First-principles data

| compound | space group | method | result |
|---|---|---|---|
| WNi3 | Pmmn | r²SCAN | interband ε2 (3 eV) 31; interband ε2 (5 eV) 10 |
| Rh4AuAl5 | P4/mmm | r²SCAN | interband ε2 (3 eV) 9.5; interband ε2 (5 eV) 5.2 |
| Ba2PtZn3Ga4 | P-4m2 | r²SCAN | interband ε2 (0.5 eV) 58; interband ε2 (0.75 eV) 40; interband ε2 (1 eV) 27; interband ε2 (1.25 eV) 31; interband ε2 (1.5 eV) 27; interband ε2 (2 eV) 16 |
| Sc3NS2 | P-3m1 | r²SCAN | interband ε2 (0.5 eV) 60; interband ε2 (0.75 eV) 28; interband ε2 (1 eV) 8.4; interband ε2 (1.25 eV) 4.0; interband ε2 (1.5 eV) 2.4; interband ε2 (2 eV) 1.8 |
| Pd3ZnIn2 | P4/mmm | r²SCAN | interband ε2 (0.5 eV) 49; interband ε2 (0.75 eV) 26; interband ε2 (1 eV) 12; interband ε2 (1.25 eV) 5.0; interband ε2 (1.5 eV) 2.9; interband ε2 (2 eV) 3.2 |
| YSc4 | I4/mmm | r²SCAN | interband ε2 (0.5 eV) 50; interband ε2 (0.75 eV) 35; interband ε2 (1 eV) 28; interband ε2 (1.25 eV) 25; interband ε2 (1.5 eV) 20; interband ε2 (2 eV) 12 |
| IrGe2 | Cmce | r²SCAN | interband ε2 (0.5 eV) 59; interband ε2 (0.75 eV) 23; interband ε2 (1 eV) 16; interband ε2 (1.25 eV) 16; interband ε2 (1.5 eV) 18; interband ε2 (2 eV) 16 |
| SmNi2Sb2 | P4/nmm | r²SCAN | interband ε2 (3 eV) 11; interband ε2 (5 eV) 8.4 |